First-principles data

crystal & symmetry & case & theory & mean density of states in a window of roughly ±0.4 eV centred on E$_F$ [states/eV per atom] \\
\hline
Ba2Ga3Al & Fmmm & neutral Ba vacancy (next to 2 Al and 10 Ga), 24-atom cell & DFT-HSE06 & 0.522 \\
beta-Mn-type Al$_2$Mo$_3$C & - & $\mathrm{Mg_{Mo}}$ center, substituted fraction x = 1/12 & DFT-HSE06 & 0.369 \\
Ca5NbN4F2 & Amm2 & neutral Ca interstitial, 36-atom cell & DFT-PBEsol & 0.171 \\
Zn$_4$AuRh$_3$ & Pmmm & $\mathrm{Ni_{Zn}}$ center (next to 4 Au and 4 Rh), substituted fraction x = 1/16 & HISS & 0.253 \\